First-principles data

RuAl [Pm-3m], free-standing 1.9 nm thick (110) film, 9 atomic layers, with 7.9 O atoms/nm² adsorbed in an ordered layer on the top face, 300 K, current along [001]; RPBE on rescaled r2SCAN geometries (remark: not checked against measurements; functionals differ widely on its moments); ballistic conductance divided by width (G_b/W): 28.1 G₀/nm; ballistic conductance per unit cross-sectional area: 1.13 ×10¹⁵ S/m²; ballistic conductance per area normalized to the bulk value: 0.914; CRTA conductivity divided by the bulk value at identical τ: 0.679; ballistic conductance ratio G/G_clean (same crystallographic direction): 0.965
scission of surface-bound CCO into surface-bound CO and a carbon adatom on Ir(111); RPBE//rev-vdW-DF2; activation energy from the adsorbed reactant: 0.55 eV
the gas-phase dissociative ionization e⁻ + Zr(NMe2)(OH) → Zr(NMe2)⁺ (rearranged) + OH + 2 e⁻; r2SCAN-D4//ωB97X-D3(BJ) (remark: not checked against measurements; a ground state's spin is unsure); thermodynamic threshold (T = 0 K): 10.98 eV
electron-attachment-induced cleavage of vapor-phase SiI₃ into neutral SiI₂ and the atomic iodine anion; B2GP-PLYP-D3(BJ)//ωB97X-D3(BJ) (remark: not checked against measurements); thermodynamic threshold (T = 0 K): -1.29 eV
monoclinic HfO₂, Se atom occupying an O lattice site, O site with 3 Hf ligands, mean bond length 2.08 Å, net spin moment 1 μB when the charge is +1 and 0 μB when it is 0; DD-r2SCAN (remark: it has rearranged away from the named sites; one charge is never the lowest (negative U); such values missed their lab check); vertical emission energy for recombination of a conduction band electron with the defect in charge state +1: 2.90 eV; E_abs for electron photoemission to the conduction band from q = 0 (vertical): 5.24 eV
wurtzite AlN with Dy on 25% of the cation sites, stress-free, one quasi-random Al36Dy12N48 cell, single domain; DFT (PBEsol) (remark: the same calculation in r2SCAN+rVV10 missed its lab check); d33: 13.5 pm/V; d31: -5.8 pm/V; d15: -5.1 pm/V; clamped-film piezoelectric coefficient d33,f along c: 7.91 pm/V
Si dangling bond back-bonded to two O atoms and one Si atom near the SiO₂/Si₀.₇₅Ge₀.₂₅(110) interface (Si₀.₇₅Ge₀.₂₅ strained to Si), 1.4 Å into the amorphous SiO2 from interface 1, total charge +1, reaction: Si-H → bare Si + H in a nearby bond; r2SCAN meta-GGA (remark: one path at one site in one model; the same calculation in HSE06 missed its lab check); energy of the transition state relative to the neutral passivated site alone and a hole at the valence edge of Si0.75Ge0.25: 3.08 eV; energy of the final state relative to the neutral passivated site alone and a hole at the valence edge of Si0.75Ge0.25: 2.63 eV
gaseous ZnCl2(OMe2)⁺, doublet, cation of: dichloro(dimethyl ether)zinc; ωB97X-D3(BJ); ZPE: 2.299 eV
L10 TiGa [No. 123]; r2SCAN meta-GGA (remark: not checked against measurements); S_F,open/S_F,total: 99 %
Si-site C complexed with H in the vicinity of the interface between SiO₂ and basal-plane 4H-SiC, 0.8 Å deep in 4H-SiC, interface 1, Si-face (0001) 4H-SiC/SiO₂; TASK (remark: one site in one model; a metastable level in HSE06; the passivant doesn't stay bonded at the defect; includes a wider rearrangement of the stack; its depth differs with its charge; the same calculation in HSE06 missed its lab check); Fermi level above the 4H-SiC VBM at which charge states +3 and +2 have equal formation energy: 0.63 eV
Br⁻ + GaH⁺ ion-pair channel of gas-phase GaHBr under electron impact; PBE0-D3(BJ)//ωB97X-D3(BJ) (remark: not checked against measurements); thermodynamic threshold (T = 0 K): 7.58 eV
amorphous In-Ga-Zn oxide (In:Ga:Zn = 3:1:2), O atom (bonded to 2 In and 2 Zn; 3.28 Å from the defect) at an O vacancy (charge +2; the missing O was bonded to 1 In, 1 Ga and 2 Zn; nearest metals Zn at 2.3 Å, In at 2.7 Å, Zn at 2.7 Å, Ga at 2.9 Å and Ga at 3.3 Å); HSE06 on r2SCAN geometries (remark: such values missed their lab check; a learned potential made the glass); C_Q(¹⁷O): -2.33 MHz